Cr$_3$Mn$_3$Se$_8$ [R-3m, No. 166]
functional: DFT-r2SCAN
average QTAIM charge of Mn: 1.17 e
average QTAIM charge of Cr: 1.28 e
average QTAIM charge of Se: -0.92 e

BaFe$_2$O$_4$ (barium monoferrite) [P6$_3$22, No. 182]
functional: r²SCAN+U
average QTAIM charge of Ba: 1.66 e
average QTAIM charge of Fe: 1.76 e
average QTAIM charge of O: -1.29 e

CeFrS$_2$ [R-3m, No. 166]
functional: r²SCAN+rVV10
average QTAIM charge of Fr: 0.79 e
average QTAIM charge of Ce: 1.89 e
average QTAIM charge of S: -1.34 e

Cu$_3$RhCa$_3$ [C2/m, No. 12]
functional: DFT-r2SCAN
average QTAIM charge of Ca: 1.32 e
average QTAIM charge of Rh: -1.22 e
average QTAIM charge of Cu: -0.92 e

OsTlHCl$_6$ [Cm, No. 8]
functional: r²SCAN+rVV10
average QTAIM charge of Tl: 0.80 e
average QTAIM charge of Os: 1.51 e
average QTAIM charge of H: 0.42 e
average QTAIM charge of Cl: -0.45 e

ZrPd5Ge [P4/mmm]
functional: DFT-r2SCAN
average QTAIM charge of Zr: 1.84 e
average QTAIM charge of Pd: -0.45 e
average QTAIM charge of Ge: 0.43 e

In$_2$Zn$_2$Y$_3$ [C2/m, No. 12]
functional: DFT-r2SCAN
average QTAIM charge of Y: 1.56 e
average QTAIM charge of Zn: -0.81 e
average QTAIM charge of In: -1.53 e

Ga$_3$SrTl$_3$I$_8$ [R-3m, No. 166]
functional: r²SCAN+rVV10
average QTAIM charge of Tl: 0.57 e
average QTAIM charge of Sr: 1.53 e
average QTAIM charge of Ga: 0.56 e
average QTAIM charge of I: -0.62 e

NaLi$_2$NiCO$_7$P [P2$_1$, No. 4]
functional: r²SCAN+U
average QTAIM charge of Na: 0.89 e
average QTAIM charge of Li: 0.91 e
average QTAIM charge of Ni: 1.38 e
average QTAIM charge of C: 2.35 e
average QTAIM charge of P: 3.87 e
average QTAIM charge of O: -1.47 e

V$_4$CrS$_8$ [P6$_3$/mmc, No. 194]
functional: DFT-r2SCAN
average QTAIM charge of Cr: 1.37 e
average QTAIM charge of V: 1.44 e
average QTAIM charge of S: -0.89 e

XeF$_4$ (xenon tetrafluoride) [P2$_1$/c, No. 14]
functional: r²SCAN+rVV10
average QTAIM charge of Xe: 2.34 e
average QTAIM charge of F: -0.58 e

In$_4$MgLaO$_8$ [R3m, No. 160]
functional: DFT-r2SCAN
average QTAIM charge of La: 2.09 e
average QTAIM charge of Mg: 1.76 e
average QTAIM charge of In: 1.79 e
average QTAIM charge of O: -1.37 e